Calculated properties

Q: What does PET-OMAD-S (machine-learned potential) give for Ga2 Rh1 Sc3 in P4/mmm?
A: The incompressibility is 96 GPa.

Task: estimate the SevenNet-0 (machine-learned potential) result for ordered Fe₂Se₀.₅S₂.₅ in C2 (remark: doubtful: it relaxed to a cell whose proportions differ from the given one's by over 8%).
Answer: incompressibility 91 GPa

Task: estimate the DFT-PBEsol result for Ir1 O4 Ti1 in I4₁md.
Answer: incompressibility 260 GPa

Q: What does DFT-PBEsol give for Al2 N1 P1 Ti6 in C2/m?
A: The incompressibility is 135 GPa.

Q: What does DFT-PBEsol give for Ag2HgSiSeTe3 in Cm?
A: The incompressibility is 42 GPa.

Q: What does SevenNet-0+D3(BJ) (machine-learned potential) give for Cu2GeSeS2 in Cc?
A: The incompressibility is 74 GPa.

Task: estimate the rVV10 result for As1 Sb1 Te3 in Pnma.
Answer: incompressibility 29 GPa

Task: estimate the DFT-PBEsol result for Pt3 Yb1 in Pm3̄m.
Answer: incompressibility 193 GPa

Task: estimate the DFT-r2SCAN result for Cr1 Mn2 Ni1 in Fm3̄m (remark: doubtful).
Answer: incompressibility 134 GPa

Task: estimate the SevenNet-l3i5 (machine-learned potential) result for Cl1 F1 Rb1 in I4/mmm.
Answer: incompressibility 17 GPa

Q: What does PET-MAD-S 1.6 (machine-learned potential) give for F6 Li1 Sr1 Zn1 in P312?
A: The incompressibility is 57 GPa.

Task: estimate the PET-OMAD-S (machine-learned potential) result for Al3 As3 Ga3 P1 Sb2 in Cm.
Answer: incompressibility 62 GPa